DFT results

With LAK, we obtain for ordered Sr0.5Ca0.5MgAg2 (Pmm2) (remark: doubtful: it includes the strain energy of another functional's geometry) a formation energy of -0.12 eV/atom.